Simulation summary

A (010)-oriented surface of Sr5Ga6O14 [P21/c] (top layer a half layer of Sr2Ga2O4, then O, from the bulk band edges) was studied in r2SCAN meta-GGA, where its CBM depth below vacuum equals 2.17 eV.